Computed values

With DFT (PBEsol), we obtain for the band of the symmetric N-H stretch of weakly hydrogen-bonded NH2 bonded to Si (one mode per cell) at the reacting site after the step N-H* + SiMe2(NMe2)2 → N-SiMe2(NMe2)* + HNMe2 on β-Si3N4(0001) functionalized with NH2 at 6.0/nm² and NH at 6.0/nm² (1.5 nm² surface cell) (remark: the product may have lower forms) an avg. bond length (stretching bonds) of 1.025 angstrom.

With rev-vdW-DF2, we obtain for the band of the less bonded N-H stretch of hydrogen-bonded NH2 bonded to Al (one mode per cell) at the reacting site after the step N-H* + SiMe3(NMe2) → N-SiMe3* + HNMe2 on AlN(10-10) fully covered with Al–NH2 and N–H groups (one adsorbate per top-layer Al or N) (0.9 nm² surface cell) (remark: the product may have lower forms) an avg. bond length (stretching bonds) of 1.019 angstrom.

With rev-vdW-DF2, we obtain for the band of the Si-O stretch of O bonded to Hf and Si (the lower in wavenumber of 2 such; one mode per cell) at the reacting site after the step O-H* + O-Hf(C5H5)(NMe2)2* → (O)2Hf(C5H5)(NMe2)* + HNMe2 (earlier: HfCp(NMe2)3 binds at O-H and loses NMe2 as HNMe2) on amorphous SiO2 with 4.1 OH per nm² (1.5 nm² cell) (remark: one small patch, and a learned potential made the glass; the product may have lower forms) an avg. bond length (stretching bonds) of 1.632 angstrom.

With rev-vdW-DF2, we obtain for the band of the antisymmetric Hf-O stretch of O bonded to three Hf (mixed with the bend of OH bonded to three Hf; skeletal bend at Hf bonded to six O; the highest in wavenumber of 3 such; one mode per cell) at the reacting site after the step O-H* + HfCl4 → O-HfCl3* + HCl on hydroxylated monoclinic HfO2(001), with 7.6 bridging OH per nm² (1.1 nm² cell) (remark: the product may have lower forms) an avg. bond length (stretching bonds) of 2.108 angstrom.

Calculations on the band of the antisymmetric Si-H stretch of SiH3 bonded to Ge (2 modes per cell) at the reacting site after the step Si2H6(g) → SiH3* + SiH3* (at the two atoms of one dimer (bare Si and bare Ge)) on otherwise H-covered Si(001)-2×1 (2.4 nm² cell) with DFT (PBEsol) (remark: the product may have lower forms) yield an avg. bond length (stretching bonds) of 1.499 angstrom.

With DFT (PBEsol), we obtain for the band of the symmetric Mo-F stretch of F bonded to Mo (mixed with the bend of OH bonded to two Al; one mode per cell) at the reacting site after the step O-MoF5* + H2O → O-MoF4(OH)* + HF (earlier: MoF6 binds at O-H and loses F as HF) on α-Al2O3(0001) (hydroxylated, bridging OH: 15.3 nm⁻²) (1.4 nm² surface cell) (remark: the product may have lower forms) an avg. bond length (stretching bonds) of 1.895 angstrom.

With r2SCAN+rVV10, we obtain for the band of the O-H stretch of hydrogen-bonded OH bonded to three La (one mode per cell) on hydroxylated h-La2O3(0001) (10.0 OH nm⁻²) (1.2 nm² surface cell) (remark: one of several forms of this termination) an avg. bond length (stretching bonds) of 0.992 angstrom, a Cartesian force constant of the bonded pair projected onto the bond axis of 34.1 eV/Å² and a H-bond length d(H···O) of 1.64 angstrom.

Calculations on the band of the antisymmetric N-C stretch of CH3 bonded to N (mixed with the skeletal bend at Hf bonded to Ge and three N; rock of CH3 bonded to N; 3 modes per cell) at the reacting site after the step Ge-H* + Hf(NMe2)4 → Ge-Hf(NMe2)3* + HNMe2 on Ge(100)-(2×1), with one H on each dimer atom (1.3 nm² cell) with r2SCAN+rVV10 (remark: the product may have lower forms) yield an avg. bond length (stretching bonds) of 1.448 angstrom, a Cartesian force constant of the bonded pair projected onto the bond axis of 20.6 eV/Å² and a fraction of the band's vibrational character from the assigned motion of 57 %.

Calculations on the band of the antisymmetric C-H stretch of CH3 bonded to C (6 modes per cell) at the reacting site after the step AsH2C(CH3)3(g) → AsHC(CH3)3* + H* (at two bonded surface atoms (bare Al and bare As)) on clean AlAs(110) (1.4 nm² surface cell) with r2SCAN+rVV10 (remark: the product may have lower forms) yield an avg. bond length (stretching bonds) of 1.095 angstrom and a Cartesian force constant of the bonded pair projected onto the bond axis of 29.3 eV/Å².

Calculations on the band of the Ti-F stretch of F bonded to Ti (6 modes per cell) on fluorinated anatase TiO2(001), with 4.7 terminal F per nm² (1.3 nm² surface cell) with DFT (PBEsol) (remark: the real surface's full reconstruction is left out) yield an avg. bond length (stretching bonds) of 1.741 angstrom.

Calculations on the band of the symmetric Ru-O stretch of O bonded to three Ru (mixed with the motion of the slab's own bonds; 4 modes per cell) on Ru(0001), with a quarter layer of O in hcp hollows (2×2) (1.0 nm² surface cell) with rev-vdW-DF2 yield an avg. bond length (stretching bonds) of 2.010 angstrom.